Computed values

| Compound | Space group | Functional | Remark | Formation energy per atom [eV/atom] |
|---|---|---|---|---|
| AgInSnTe<sub>3</sub>Se | No. 1 | HSE06 hybrid DFT | - | -0.4 |
| Ni<sub>10</sub>SnGe | No. 12 | GGA-PBEsol | - | -0.1 |
| Y<sub>3</sub>Fe<sub>2</sub>Zn | No. 123 | HSE06 hybrid DFT | doubtful | -0.1 |
| YCuC2 | Amm2 | HSE06 hybrid DFT | doubtful: it includes the strain energy of another functional's geometry | 0.0 |
| CdZnSeTe | R3m | r2SCAN meta-GGA | doubtful: it includes the strain energy of another functional's geometry | -0.7 |
| Pt<sub>2</sub>CuGa<sub>2</sub> | No. 164 | rev-vdW-DF2 | - | -0.4 |
| double perovskite Sr<sub>2</sub>AlNbO<sub>6</sub> | - | LAK | - | -3.3 |
| Sc<sub>3</sub>SeS<sub>2</sub> | No. 63 | GGA-PBEsol | - | -1.9 |
| ScAgGa | No. 187 | HSE06 hybrid DFT | - | -0.5 |
| Y<sub>4</sub>AsTe<sub>3</sub> | No. 65 | GGA-PBEsol | - | -1.5 |
| Nb<sub>2</sub>Ru | No. 139 | HSE06 hybrid DFT | - | -0.3 |
| Ca4PBiBr2 | P2/m, monoclinic | MS-B86bl | - | -1.4 |
| Hf<sub>3</sub>ZrTi<sub>2</sub>Au<sub>3</sub>Cu<sub>3</sub> | No. 35 | SevenNet-0 (machine-learned potential) | - | -0.3 |
| ScAl<sub>4</sub>Sb<sub>4</sub>P | No. 82 | GGA-PBEsol | - | -0.2 |
| Ni<sub>2</sub>InAuSn<sub>2</sub> | No. 115 | GGA-PBEsol | - | -0.2 |
| Fr2GeCl4 | I4/mmm | PET-MAD-S 1.6 (machine-learned potential) | - | -1.7 |